Simulation summary

HSE03 gives a 2D slab of CdCl$_{8}$HgZn$_{2}$ an ionization potential of 8.33 eV. PBEsol gives the (100) surface plane of tetragonal Cl$_{4}$K$_{2}$Mg (I4/mmm, #139) (film 7.4 angstroms in thickness) an ionization potential of 6.04 eV.